r2SCAN+rVV10 run on unsupported (110) nanosheet comprising 6 cationic layers of t-HfO2 (P42/nmc), 1 adsorbed H2O per face per 26 Å² surface unit cell, indices based on a 3.6 × 3.6 × 5.2 Å unit cell (remark: not checked against measurements; it may have no barrier to the lower form; sensitive to the arrangement of H; only metastable) finished: separation of cation layers 1 and 2 (layer 1 at the face with the higher vacuum level) = 2.580 Å, separation of cation layers 2 and 3 (layer 1 at the face with the higher vacuum level) = 2.519 Å, separation of cation layers 3 and 4 (layer 1 at the face with the higher vacuum level) = 2.535 Å, separation of cation layers 4 and 5 (layer 1 at the face with the higher vacuum level) = 2.519 Å, separation of cation layers 5 and 6 (layer 1 at the face with the higher vacuum level) = 2.559 Å
r2SCAN+rVV10 run on GeH4 adsorbed on α-quartz SiO2(0001) with 9.7 geminal silanols per nm², coverage 0.70 per nm², intact (remark: this method missed its lab check) finished: electronic adsorption energy ΔE_ads, exothermic negative = -0.21 eV
ωB97M-V/SMD//B3LYP-D4 with 12 explicit outer waters run on aqueous [Ce(OH)(H2O)7]²⁺, dodecahedral, doublet finished: total intrinsic atomic orbital (IAO) charge on the outer waters = 0.37 e
transition-state theory on HSE06-D3(BJ)//r2SCAN+rVV10 run on hydrogen-passivated Si0.5Ge0.5(100)-2×1 surface with a single H bonded to every dimer atom, etch step (*Ge)2(*GeH)SiH + HF(g) → (*Ge)(*GeH)SiHF + *GeH (HF breaking the Si-Ge back bond), attack on the 2.39 Å bond of the Si with pre-reaction bonds to H (1.49 Å) and Ge (2.38, 2.39, 2.45 Å), in a cell of 1.22 nm² (remark: r2SCAN+rVV10 missed its lab check on barriers; one random arrangement of the alloy) finished: log10 of the reaction rate per free site in s⁻¹ from the gas phase at 1 Torr and 25 °C = -21.4, log10 of the reaction rate per free site in s⁻¹ from the gas phase at 1 Torr and 250 °C = -10.8, log10 of the reaction rate per free site in s⁻¹ from the gas phase at 1 Torr and 600 °C = -5.1, common logarithm of the rate coefficient in s⁻¹ for crossing the barrier from the adsorbed state at 25 °C = -15.4, common logarithm of the rate coefficient in s⁻¹ for crossing the barrier from the adsorbed state at 250 °C = -3.8
r2SCAN+rVV10 run on TiO2 with a rutile-type crystal structure, (001)-oriented film at 50% of the full misfit strain on WO2, I-4 symmetry, axes of the ideal rutile cell, a ≤ b (remark: not checked against measurements) finished: a-axis lattice constant = 4.736 Å, b lattice parameter = 4.736 Å, unit-cell dimension c = 2.905 Å, Vf.u. = 32.58 Å3
HSE run on Y3Cu4Si4 (Immm), r2SCAN-optimized geometry with lattice parameters a < b < c finished: specific Sharvin conductance, (111) plane = 0.288 ×10¹⁵ S/m²
B2GP-PLYP-D3(BJ)//ωB97X-D3(BJ) run on dissociative electron attachment to gas-phase SnH2I2 yielding SnHI2⁻ + H (remark: not checked against measurements) finished: thermodynamic energy threshold E_thr at 0 K = -0.53 eV
binary-encounter-Bethe (BEB) theory on Hartree-Fock orbitals with an ωB97M-V threshold run on gaseous Ta(NEtMe), name: (ethylmethylamido)tantalum (remark: not checked against measurements; its ionization threshold is unsure; Hartree-Fock's electronic state may differ from DFT's) finished: maximum total electron-impact ionization cross section = 16.6 Å², energy of the electron-impact ionisation cross-section maximum = 66 eV
LAK on r2SCAN geometries run on amorphous Ga2O3, Ga atom (bonded to 4 O at 1.80 to 1.86 Å), defect-free, quenched sample 3 (remark: such values missed their lab check; a learned potential made the glass) finished: C_Q (e²qQ/h) of ⁷¹Ga = -18.4 MHz
harmonic transition-state theory on rev-vdW-DF2 run on the reaction CH3C(O)O* → CH2C(O)O* + H* on Ir(111) precovered with 9.7 O per nm², 1.03 nm² cell (remark: this method missed its lab check on clean surfaces' barriers; the layer rearranges into a higher form than its reference, and a lower one may exist; the barrier may be too high, as the path starts above the reactants' lowest state; the search may have missed a lower arrangement of the layer) finished: log10 kf(200 °C) in s⁻¹ = -7.8, log10 kf(300 °C) in s⁻¹ = -4.4, log10 kf(400 °C) in s⁻¹ = -2.0, log10 of the backward rate constant in site⁻¹ s⁻¹ at 300 °C and unit coverages = 7.2
r2SCAN+rVV10 run on polar orthorhombic (Pca21) Hf0.5Zr0.5O2 with Lu on 12.5% of the cation sites and compensating vacancies on 3.12% of the O sites, 0 GPa, Hf14Zr14Lu4O62 quasirandom supercell, single configuration finished: mean static dielectric constant at fixed strain = 24.1, static relative permittivity εr along the long axis a at constant strain = 20.2, ε22(0), electronic plus ionic, at fixed strain = 23.9, static dielectric constant along the polar c axis at fixed strain = 28.3
B2GP-PLYP-D3(BJ)//ωB97X-D3(BJ) run on gas-phase dissociative ionization e⁻ + PMe2Ph → PMePh⁺ + CH3 + 2 e⁻ (remark: not checked against measurements) finished: thermodynamic energy threshold E_thr at 0 K = 10.01 eV
r2SCAN + spin-orbit coupling run on PtGe2 (Pnnm), r2SCAN structure, axes c < a < b finished: ⟨vF⟩ = 6.06 ×10⁵ m/s
LAK run on ScHCl (R-3m), r2SCAN-relaxed structure (remark: without dispersion, so weakly bound layers or chains may lie too far apart) finished: ρ₀λ product along a (constant mean free path approximation) = 55.3 ×10⁻¹⁶ Ω m², ρ₀λ product along c (constant mean free path approximation) = 7630 ×10⁻¹⁶ Ω m², constant-mean-free-path ρλ (harmonic mean over the three principal axes) = 82.7 ×10⁻¹⁶ Ω m²
LAK on r2SCAN geometries run on 1.3×10²¹ cm⁻³ Bi-doped SiC (polytype 4H, P63mc, C-site dopant fraction 2.78%), neutral dopant in a periodic supercell, hexagonal site with 4 Si neighbors, undoped r2SCAN lattice parameters, 3m site symmetry, without SOC (remark: not checked against measurements; another form is close in energy, and other methods may prefer it; its carriers are neither clearly free nor bound; the valence band edge is ill-defined) finished: computed mean energy of the minority-spin Bi p level in the gap (above the valence band edge) = 0.37 eV, computed bottom of the minority-spin Bi p level in the gap (above the valence band edge) = -0.30 eV, computed top of the minority-spin Bi p level in the gap (above the valence band edge) = 1.03 eV, filling of the minority-spin Bi p level in the gap = 100 %, share on Bi of the minority-spin Bi p level in the gap = 31 %
r2SCAN ΔSCF run on amorphous In-Ga-Zn oxide (In:Ga:Zn = 1:3:6), Zn atom (neighbours O at 1.95, 1.98, 2.05 and 2.07 Å; nearest metal In at 3.11 Å), defect-free, quenched sample 3 (remark: not checked against measurements; a learned potential made the glass) finished: Zn 2p binding energy relative to the average for zinc in the defect-free film = -0.25 eV
r2SCAN+rVV10 run on polar orthorhombic (Pca21) Hf0.5Zr0.5O2 with Ga on 6.25% of the cation sites and compensating vacancies on 1.56% of the O sites, uniform switching with polar-spacer interchange, (001) film, ε_biax = -3%, one quasirandom Hf15Zr15Ga2O63 cell finished: average volume per cation in the transition-state structure = 31.97 Å3, computed electronic band gap (at the transition state) = 4.03 eV
ωB97M-V//PBE0-D3(BJ) run on gas-phase reaction Mg(OEt)2 → MgH(OEt) + MeCHO (remark: not checked against measurements) finished: reaction enthalpy at 298 K = 162.5 kJ mol⁻¹, reaction Gibbs free energy at 298 K and 1 bar = 116 kJ mol⁻¹, reaction Gibbs free energy at 500 K and 1 bar = 81 kJ mol⁻¹, reaction Gibbs free energy at 700 K and 1 bar = 45 kJ mol⁻¹
DD-RSH-CAM run on zirconia (Pca21), F_i (remark: the guest may have taken a host atom's site) finished: minimum F–Zr interatomic distance in charge state +1 = 2.13 Å
DLPNO-CCSD(T)/CBS//B3LYP-D4 plus ωB97M-V/SMD solvation run on aqueous Si-Si cleavage reaction between NH3 and the SiH(SiH3)2-SiH3 cluster model of silicon, 3 extra explicit H2O, [etchant] = 1 M, direct route, no adduct (remark: this method missed its lab check; the change with temperature is unreliable) finished: log10 of the reaction rate per bond in 1/s from the Eyring equation at 80 °C with 1 M etchant = -11.8
HSE06 on r2SCAN geometries run on amorphous In-Ga-Zn oxide (In:Ga:Zn = 4:2:3), O atom (bonded to 3 In; to 3 In and 1 Zn without the defect; 2.70 Å from the defect) at an O vacancy (charge +2; the missing O was bonded to 2 In and 1 Zn; nearest metals Zn at 2.0 Å, In at 2.4 Å, In at 2.6 Å, In at 3.1 Å and Zn at 3.1 Å) (remark: such values missed their lab check; a learned potential made the glass) finished: C_Q (e²qQ/h) of ¹⁷O = 4.06 MHz
ωB97M-V/SMD//B3LYP-D4 run on first intermediate in the aqueous oxidation of the Ge-Si bond of Ge(SiH3)(OH)2-SiH3 (a cluster model of SiGe) by H2O2, 3 further explicit waters, etchant at 1 mol/L, multistep oxidation; at this point: with the bond whole finished: Wiberg bond order (WBO) of the germanium–silicon bond to the leaving group = 0.45, central Ge atomic charge (IAO) = 0.60 e, intrinsic atomic orbital (IAO) charge of the departing silicon = 0.81 e
LDA run on rutile TiO2 with 2 La for Ti and 1 O vacancy in 8 formula units, lowest arrangement found, (001) film at +2% biaxial strain, space group P1, the ideal rutile cell's axes a ≤ b, single domain at 0 K and fixed strain (remark: the same calculation in r2SCAN+rVV10 missed its lab check; the rutile cell is partly reconstructed; r2SCAN+rVV10 missed a lab check of how strain shifts anatase's soft mode; undoped rutile TiO2 comes out much too soft) finished: P_ind normal to the film (E = 1 MV/cm, softer sense) = 2.65 μC cm⁻², stored energy density at an out-of-plane field of 1 MV/cm in the softer direction = 1.32 J/cm³
PBE0-D3(BJ)/SMD//B3LYP-D4 with no outer waters and a literature proton hydration energy run on reaction [Fe(C3H4N2)(H2O)5]³⁺ ⇌ [Fe(C3H4N2)(OH)(H2O)4]²⁺ + H⁺ in aqueous solution, ligand, in any protonation state: imidazole (remark: the same calculation in ωB97M-V/SMD missed its lab check; the method's mean absolute error on like measurements is 4.1 log units) finished: acid dissociation exponent at 25 °C = -5.1